DFT results

r2SCAN+rVV10 predicts that the (112̄0) rhombohedral As1 Sb3 Te6 surface (R3m) has a surface energy of 0.46 J/m2.
r2SCAN+rVV10 gives the (11-20) surface of wurtzite InN (P63mc) a surface energy of 1.72 J/m2.
r2SCAN meta-GGA predicts that the (110) D022 TaGa₃ surface has a surface energy of 1.27 J/m2.
r2SCAN meta-GGA gives the (112̄0) AlB2-type ZrB₂ surface (P6/mmm) a surface energy of 3.58 J/m2.